r2SCAN run on the antiphase boundary on (3 1 0) with displacement vector 1/2[1 -1 1] in CsCl-type OsAl (remark: not checked against measurements) finished: γ_APB = 0.329 J m-2